DFT results

Calculations on a Ta_Al center in wurtzite AlN (space group P63mc, hexagonal) (charge -1, spin 3/2, about Cs symmetry, nucleus: N with 3 Al at 1.82 to 1.86 Å and 1 Ta at 2.08 Å, 2.08 Å from the atom with the most spin, mean of 2 alike) with r2SCAN on HSE06 geometries (remark: sensitive to the k-mesh) yield a spin density integrated over the atom's Voronoi cell of 0.149 electrons.
With r2SCAN, we obtain for an O atom (bonded to 2 In and 1 Ga; to 2 In and 2 Ga without the defect; 3.17 Å from the defect) at an O vacancy holding one H (charge -1; as H on metal; the missing O was bonded to 1 In, 1 Ga and 2 Zn; nearest metals Zn at 1.3 Å, Ga at 1.9 Å, Zn at 1.9 Å, In at 2.6 Å and Ga at 3.2 Å) in amorphous InGaZnO4 (cooled at 3 K/ps) (remark: such values missed their lab check; a learned potential made the glass; it may ionize in a larger cell; metals trap two of the electrons, and in HSE06 such forms are almost never as stable as charge +1) a ¹⁷O quadrupole coupling C_Q (eQV_zz/h) of -3.91 MHz and a η (EFG) of 0.88.
With RPBE on rescaled r2SCAN geometries, we obtain for a C_i center in NbSi2 (space group P6222, hexagonal) (most stable site, C next to 4 Si, C taken from CH4 with release of H2) (remark: not checked against measurements) a solution energy without ZPE correction of 4.23 eV and an impurity solution energy after r2SCAN zero-point correction of 3.66 eV.
With r2SCAN with a full core hole, we obtain for an O atom (neighbours Ga at 1.89 Å (which has 6 O), In at 2.23 Å (6 O), In at 2.26 Å (6 O), In at 2.28 Å (4 O); 3.51 Å from the defect) at an O vacancy (charge 0; the missing O was bonded to 2 In and 2 Ga; nearest metals In at 1.7 Å, Ga at 1.7 Å, In at 2.1 Å, Ga at 2.9 Å and Ga at 3.6 Å) in amorphous indium gallium oxide with an atomic In:Ga ratio of 2:1 (1 eV broadening, energy scale calibrated to ZnO's measured peak) (remark: such values missed their lab check; a learned potential made the glass; includes a lasting rearrangement of the glass) a X-ray absorption onset E_onset at the O K edge (0.25 Mb criterion) of 531.77 eV, a center of mass of the O K-edge XAS spectrum between 528 and 548 eV of 538.42 eV, an energy of the 1st of 3 peaks in the oxygen K-edge X-ray absorption spectrum of 533.9 eV, an O K-edge XAS peak position (peak 2 of 3) of 537.8 eV and an O K-edge XANES peak position (peak 3 of 3) of 539.6 eV.